Task: estimate the B3LYP-D4/C-PCM result for the second transition state in the aqueous cleavage of the Si-N bond of SiF2-NH in the ring SiF2NH(SiH2NH) (a cluster model of silicon nitride) by water (3 further explicit waters, in pure water, associative path; at this point: 3 H transfers).
Answer: Si(central)–N(leaving) bond length 1.875 Å and magnitude of the imaginary vibrational frequency 260 1/cm

Q: What does B3LYP-D4/C-PCM give for the first transition state of HF-mediated Si-N bond cleavage in Si(OH)F2-NHSiH3 (silicon nitride cluster) with HCl present, in water (3 further explicit waters, etchant at 1 mol/L, its parts already together, associative path; at this point: Si-F forms and H transfer)?
A: The Si(central)–N(leaving) bond length is 1.791 Å, the magnitude of the imaginary vibrational frequency is 230 1/cm, the silicon–fluorine separation along the forming bond is 2.281 Å and the entering group–reaction centre–leaving group angle is 80 degrees.

Task: estimate the B3LYP-D4/C-PCM result for the fourth transition state in the aqueous cleavage of the Si-N bond of Si(NH2)3-NH2 (a cluster model of silicon nitride) by acid hydrolysis with H3O⁺ (4 further explicit waters, etchant at 1 mol/L, associative path; at this point: Si-N breaks).
Answer: Si(central)–N(leaving) bond length 2.838 Å and magnitude of the imaginary vibrational frequency 80 1/cm

Q: What does B3LYP-D4/C-PCM give for the intermediate in the aqueous cleavage of the Si-N bond of SiF2-NH in the ring SiF2NH(SiH2NH) (a cluster model of silicon nitride) by OH⁻ (3 further explicit waters, etchant at 1 mol/L, associative path; at this point: adduct)?
A: The Si(central)–N(leaving) bond length is 1.900 Å, the silicon–oxygen distance in the new bond is 1.676 Å and the bond angle between the newly attached and departing groups is 97 degrees.

Q: What does B3LYP-D4/C-PCM give for the first transition state in the aqueous cleavage of the Si-N bond of Si(NH2)(OH)2-N(SiH3)2 (a cluster model of silicon nitride) by OH⁻ with N(CH3)4⁺ (3 further explicit waters, etchant at 1 mol/L, its parts already together, associative path; at this point: Si-O forms)?
A: The Si(central)–N(leaving) bond length is 1.774 Å, the magnitude of the imaginary vibrational frequency is 170 1/cm, the silicon–oxygen separation along the forming bond is 2.404 Å and the entering group–reaction centre–leaving group angle is 176 degrees.

Task: estimate the B3LYP-D4/C-PCM result for the first transition state in the aqueous cleavage of the Si-N bond of Si(OSiH3)(NH2)2-NHSiH3 (a cluster model of silicon oxynitride) by HF with HCl (3 further explicit waters, etchant at 1 mol/L, its parts already together, associative path; at this point: Si-F forms and 4 H transfers).
Answer: Si(central)–N(leaving) bond length 1.697 Å, magnitude of the imaginary vibrational frequency 192 1/cm, silicon–fluorine separation along the forming bond 2.368 Å and entering group–reaction centre–leaving group angle 82 degrees

Task: estimate the B3LYP-D4/C-PCM result for the fifth intermediate in the aqueous cleavage of the Si-N bond of Si(OSiH3)2(NH2)-NHSiH3 (a cluster model of silicon oxynitride) by HF with H3PO4 (3 further explicit waters, etchant at 1 mol/L, its parts already together, associative path; at this point: adduct).
Answer: Si(central)–N(leaving) bond length 1.940 Å, silicon–fluorine distance in the new bond 1.697 Å and bond angle between the newly attached and departing groups 89 degrees

Q: What does B3LYP-D4/C-PCM give for the second transition state in the aqueous cleavage of the Si-N bond of Si(OH)3-N(CH3)SiH3 (a cluster model of SiCN) by HF2⁻ (3 further explicit waters, etchant at 1 mol/L, associative path; at this point: Si-N breaks)?
A: The Si(central)–N(leaving) bond length is 2.383 Å and the magnitude of the imaginary vibrational frequency is 155 1/cm.

Task: estimate the B3LYP-D4/C-PCM result for the first transition state for cleavage of the Si-N bond in the silicon nitride cluster model SiF3-NHSiH3 by aqueous OH⁻ (4 further explicit waters, etchant at 1 mol/L, associative path; at this point: Si-O forms and H transfer) (remark: the vibrations don't confirm a saddle).
Answer: Si(central)–N(leaving) bond length 1.659 Å, magnitude of the imaginary vibrational frequency 20 1/cm, silicon–oxygen separation along the forming bond 3.050 Å and entering group–reaction centre–leaving group angle 79 degrees

Task: estimate the B3LYP-D4/C-PCM result for the third intermediate in the aqueous cleavage of the Si-N bond of Si(NHSiH3)2(OH)-NHSiH3 (a cluster model of silicon nitride) by HF2⁻ (3 further explicit waters, etchant at 1 mol/L, associative path; at this point: adduct).
Answer: Si(central)–N(leaving) bond length 1.998 Å, silicon–fluorine distance in the new bond 1.736 Å and bond angle between the newly attached and departing groups 176 degrees

Q: What does B3LYP-D4/C-PCM give for the third intermediate in the aqueous cleavage of the Si-N bond of Si(NH2)F2-N(SiH3)2 (a cluster model of silicon nitride) by HF with HCl (3 further explicit waters, etchant at 1 mol/L, its parts already together, associative path; at this point: adduct)?
A: The Si(central)–N(leaving) bond length is 1.963 Å, the silicon–oxygen distance in the new bond is 1.826 Å and the bond angle between the newly attached and departing groups is 91 degrees.

Task: estimate the B3LYP-D4/C-PCM result for intermediate 2 of Si(NH2)(OH)2-N(SiH3)2 + H2O (Si–N scission, NH3-assisted, aqueous, silicon nitride cluster model) (3 further explicit waters, etchant at 1 mol/L, associative path; at this point: adduct).
Answer: Si(central)–N(leaving) bond length 1.768 Å

Task: estimate the B3LYP-D4/C-PCM result for the second transition state for Si–N bond cleavage in SiF3-NHCH3 (SiCN cluster model) by HF in aqueous solution (3 further explicit waters, etchant at 1 mol/L, associative path; at this point: 2 H transfers).
Answer: Si(central)–N(leaving) bond length 1.740 Å and magnitude of the imaginary vibrational frequency 464 1/cm

Q: What does B3LYP-D4/C-PCM give for the seventh transition state in the aqueous cleavage of the Si-N bond of Si(NH2)F2-N(SiH3)2 (a cluster model of silicon nitride) by water (helped by NH3) (3 further explicit waters, etchant at 1 mol/L, associative path; at this point: Si-N breaks)?
A: The Si(central)–N(leaving) bond length is 2.540 Å and the magnitude of the imaginary vibrational frequency is 83 1/cm.

Task: estimate the ωB97X-D3(BJ) result for the transition state of the gas-phase reaction Mo(N(CH3)2)4 + cyclo[NHSiH2NHSiH2] → Mo(NHSiH2NHSiH2N(CH3)2)(N(CH3)2)3 (singlet path, step 1 of 2; second reactant: a molecular model of a silazane ring of two Si; surface modeled: silicon nitride).
Answer: silicon–nitrogen distance for the bond that the reaction forms 2.18 Å and Mayer bond index of the Si-N bond that the reaction creates 0.38

Q: What does B3LYP-D4/C-PCM give for intermediate, Si-N cleavage in Si(NH2)3-NH2 by HF2⁻ (aq), SiN_x cluster model (4 further explicit waters, etchant at 1 mol/L, associative path; at this point: adduct)?
A: The Si(central)–N(leaving) bond length is 2.014 Å, the silicon–fluorine distance in the new bond is 1.723 Å and the bond angle between the newly attached and departing groups is 178 degrees.

Q: What does B3LYP-D4/C-PCM give for the intermediate in the aqueous cleavage of the Si-N bond of Si(OH)3-N(SiH3)2 (a cluster model of silicon nitride) by water (helped by acetic acid) (3 further explicit waters, etchant at 1 mol/L, associative path; at this point: adduct)?
A: The Si(central)–N(leaving) bond length is 2.012 Å.

Q: What does B3LYP-D4/C-PCM give for the second transition state in the aqueous cleavage of the Si-N bond of Si(NHSiH3)(NH2)2-NHSiH3 (a cluster model of silicon nitride) by HO2⁻ (keeping its O-O bond) (3 further explicit waters, etchant at 1 mol/L, associative path; at this point: Si-N breaks and H transfer)?
A: The Si(central)–N(leaving) bond length is 1.992 Å and the magnitude of the imaginary vibrational frequency is 868 1/cm.

Task: estimate the B3LYP-D4/C-PCM result for the intermediate in the aqueous cleavage of the Si-N bond of SiH(OH)2-NHSiH3 (a cluster model of silicon nitride) by HF with H3PO4 (3 further explicit waters, etchant at 1 mol/L, its parts already together, associative path; at this point: adduct).
Answer: Si(central)–N(leaving) bond length 2.056 Å, silicon–fluorine distance in the new bond 1.693 Å and bond angle between the newly attached and departing groups 178 degrees

Q: What does B3LYP-D4/C-PCM give for the second transition state in the aqueous cleavage of the Si-N bond of SiF2-NH in the ring SiF2NH(SiH2NH)3 (a cluster model of silicon nitride) by F⁻ (3 further explicit waters, etchant at 1 mol/L, associative path; at this point: H transfer)?
A: The Si(central)–N(leaving) bond length is 1.733 Å and the magnitude of the imaginary vibrational frequency is 390 1/cm.

Q: What does B3LYP-D4/C-PCM give for the sixth intermediate in the aqueous cleavage of the Si-N bond of Si(NH2)2F-N(SiH3)2 (a cluster model of silicon nitride) by water (helped by NH3) (3 further explicit waters, etchant at 1 mol/L, associative path; at this point: adduct)?
A: The Si(central)–N(leaving) bond length is 1.971 Å.

Task: estimate the B3LYP-D4/C-PCM result for the second activated complex formed as water breaks the Si–N bond of Si(OH)3-NHSi(CH3)3 (a cluster mimicking SiCN) with the help of H3PO4 in an aqueous medium (3 further explicit waters, etchant at 1 mol/L, associative path; at this point: H transfer).
Answer: Si(central)–N(leaving) bond length 1.958 Å and magnitude of the imaginary vibrational frequency 629 1/cm